Within GGA-PBEsol, Mg3Cd3S5Se [P3m1] is found to have a directionally averaged hole effective mass (harmonic mean) of 0.511 m0. Zn2CdGa2GeO8 [Cm] (-1.5% uniaxial strain along [010], other dimensions held) was studied in GGA-PBE, where its mean NN distance equals 1.962 angstrom, its min. Ga–1NN distance equals 1.853 angstrom and its longest Ga bond length in the first coordination shell equals 2.080 angstrom.